Crystal; Symmetry; Case; Functional; Remark; Harmonic mean of the directional hole effective masses [m₀]
PbV2O6; C2/m, #12; freestanding sheet, layer number N = 1; DFT-LDA; -; 3.637
ZrPbGeSiO8; I-4, #82; -; DFT (PBEsol); doubtful; 4.402